DFT results

PBEsol gives CsNa3La2Ru2O12 (P-4m2) (remark: doubtful: the cell and its end members may not have kept one structure) an energy relative to the composition-weighted average of Cs₂LaRuO₆ and Na₂LaRuO₆ in their Fm3̄m forms of -0.143 meV atom⁻¹.